Calculated properties

## CrFe₂Ni₉ (space group P4/mmm)
r²SCAN results
formation energy: -0.08 eV/atom

## ScAuGe (space group P-62m)
r²SCAN results
formation energy: -0.77 eV/atom

## TlMgRuF₆ (space group Cm)
r²SCAN results
formation energy: -2.55 eV/atom

## Rb₂SrV₄O₁₂ (space group P4/nbm)
r²SCAN results
formation energy: -2.69 eV/atom

## Na₃HF₂ (space group Immm)
r²SCAN results
formation energy: -2.06 eV/atom

## La3Ag4Sn2Ge2 (space group Immm)
r²SCAN results
formation energy: -0.65 eV/atom

## Ba₂Pd₄Bi₃As (space group P-4m2)
r2SCAN+rVV10 results
formation energy: -0.71 eV/atom

## SrCaTe₂ (space group P6₃/mmc)
r2SCAN+rVV10 results
formation energy: -1.92 eV/atom

## Mg₂InN (space group P6₃/mmc)
r²SCAN results
formation energy: -0.56 eV/atom

## La₃Ru₂Sn₇ (space group Cmmm)
r²SCAN results
formation energy: -0.61 eV/atom

## Bi₆MgNb₃O₁₈ (space group P1)
r²SCAN results
formation energy: -2.02 eV/atom

## Na2AcNpO6 (space group P21/c)
r²SCAN results
formation energy: -2.76 eV/atom

## FePd₁₂Bi₃ (space group P4/mmm)
r²SCAN results
formation energy: -0.20 eV/atom

## Sr2Zn4Sn3Bi (space group P-4m2)
r²SCAN results
formation energy: -0.37 eV/atom

## MnAu₄Bi (space group P4/mmm)
r²SCAN results
formation energy: -0.08 eV/atom

## CsFeP₂O₇ (cesium iron pyrophosphate) (space group P2₁/c)
r2SCAN+U results
formation energy: -2.40 eV/atom

## Sb₂XeF₁₄ (space group P-1)
r2SCAN+rVV10 results
formation energy: -1.96 eV/atom

## BaCuSb (space group P6₃/mmc)
r2SCAN+rVV10 results
formation energy: -0.84 eV/atom

## Sr₃RhBi (space group C2/m)
r2SCAN+rVV10 results
formation energy: -0.57 eV/atom

## DyBe₁₃ (space group Fm-3c)
r²SCAN results
formation energy: -0.20 eV/atom

## CaRh₃Sn₂ (space group P6mm)
r²SCAN results
formation energy: -0.60 eV/atom

## Rb₃NpPu₂Se₆ (space group C2/m)
r2SCAN+rVV10 results
formation energy: -1.82 eV/atom

## Sc₂Pd₃Ga₅ (space group Cmc2₁)
r²SCAN results
formation energy: -0.72 eV/atom

## Pd₂SnSi (space group Pmc2₁)
r²SCAN results
formation energy: -0.43 eV/atom